Calculated properties

1. cubic KYHfTiO6 in F-43m, in the unit cell of KLaHfTiO6: GW (G0W0 from PBE) calculated band gap 3.72 eV
2. tetragonal V4WIn3 in P4/mmm: r2SCAN (remark: doubtful: it includes the strain energy of another functional's geometry) energy of formation 0.12 eV per atom
3. orthorhombic CaAu5Pb2 in Immm: revTPSS (remark: doubtful: it includes the strain energy of another functional's geometry) energy of formation -0.17 eV per atom
4. monoclinic ZrTiSe4 in P2/m, -3% strain applied along the [010] axis: HSE06+D3(BJ) density of states within about 0.2 eV of the Fermi level 0.073 states/eV per atom, energy relative to the unstrained cell 8.004 meV/atom, uniaxial stress, positive in tension -3.817 GPa
5. Ba2Sc2O5 in Pbam, at 6 GPa: HSE06 calculated band gap 4.28 eV
6. orthorhombic Ba2ZnAsSb in Cmc21: r2SCAN-L (remark: doubtful: it includes the strain energy of another functional's geometry) energy of formation -1.06 eV per atom
7. tetragonal PuSbTe in P4/nmm: LDA density of states within about 0.2 eV of the Fermi level 2.212 states/eV per atom, spin polarisation near the Fermi level 88.72 %, largest spin moment on one atom 4.805 μB
8. rhombohedral Bi3InSe6 in R-3m, R-3m chemical order, 17% hetero-pairs: HSE06+D3(BJ) (remark: doubtful: it includes the strain energy of another functional's geometry) energy of formation -0.46 eV per atom
9. AgZn5 in P4/mmm: PET-OMAD-S (machine-learned potential) elastic Debye temperature 197.3 K
10. half-Heusler DyNiSb: PBEsol net moment 1.65 μB per atom
11. monoclinic Al2Si2S5O in Cm: PBEsol volume 17.4 Å³ per atom
12. rhombohedral SrTiF6 in R-3m, in the unit cell of SrCrF6: HSE06 calculated smallest direct gap 6.743 eV
13. monoclinic Ba2BiTaO6 in C2/m, -3% strain applied along the [010] axis: PET-OMat-S+D3(BJ) (machine-learned potential) energy relative to the unstrained cell 6.745 meV/atom, uniaxial stress, positive in tension -4.577 GPa
14. Nb2TaMo6 in C2/m, -4.5% uniaxial strain along [100]: PBEsol volume 15.8 Å³ per atom
15. monoclinic Pt4Ni5 in C2/m, without spin polarization: v2-sregTM density of states within about 0.4 eV of the Fermi level 1.848 states/eV per atom
16. monoclinic V5Al in C2/m: HSE06 density of states within about 0.2 eV of the Fermi level 0.658 states/eV per atom, shear modulus (Hill average) 54.04 GPa, Young's modulus (Hill average) 147.9 GPa, Poisson's ratio (Hill average) 0.368, longitudinal speed of sound in a polycrystal 6.693 km/s, transverse speed of sound in a polycrystal 3.056 km/s